Simulation summary

Within r2SCAN, Ge5Si2Y4 (space group P2/m, #10) is found to have a resistivity times mean free path along worst axis of 37.7 ×10⁻¹⁶ Ω m².
Fe3Zn5 (space group Cmmm) was studied in r2SCAN, where its resistivity times mean free path along worst axis equals 14.5 ×10⁻¹⁶ Ω m² and its spin polarisation of current equals 75 %.
AsAu3Ba (space group I4mm, #107) was studied in r2SCAN, where its resistivity times mean free path along worst axis equals 30.9 ×10⁻¹⁶ Ω m².
Within r2SCAN, Co2Pt2Rh5 (space group C2/m, #12) is found to have a resistivity times mean free path along worst axis of 10.6 ×10⁻¹⁶ Ω m² and a spin polarisation of current of -22 %.
Within r2SCAN, IrNi12Pt3 (space group P4/mmm, #123) is found to have a resistivity times mean free path along worst axis of 8.46 ×10⁻¹⁶ Ω m² and a spin polarisation of current of 44 %.
Within r2SCAN, CuFe2La5 (space group I4/mcm, #140) is found to have a resistivity times mean free path along worst axis of 31.7 ×10⁻¹⁶ Ω m².
Sc3HfZn8 (space group P3m1) was studied in r2SCAN, where its resistivity times mean free path along worst axis equals 18.6 ×10⁻¹⁶ Ω m² and its spin polarisation of current equals -30 %.
Within r2SCAN, Pt12Sn3Zn (space group P4/mmm, #123) is found to have a resistivity times mean free path along worst axis of 62.3 ×10⁻¹⁶ Ω m².
Within r2SCAN, AgIn4Pd2Rh (space group R-3m, #166) is found to have a resistivity times mean free path along worst axis of 12.3 ×10⁻¹⁶ Ω m².
Within r2SCAN, Ag8In3Y (space group P3m1, #156) is found to have a resistivity times mean free path along worst axis of 28.5 ×10⁻¹⁶ Ω m².
Ag2AtPo (space group P-1, #2) was studied in r2SCAN+rVV10, where its resistivity times mean free path along worst axis equals 448 ×10⁻¹⁶ Ω m².
Hf4MgRu5 (space group P4/mmm, #123) was studied in r2SCAN, where its resistivity times mean free path along worst axis equals 14.6 ×10⁻¹⁶ Ω m².